According to PET-MAD-S 1.6 (machine-learned potential), W2GeSi3 in P4mm has an atomic volume of 14 Å3/atom.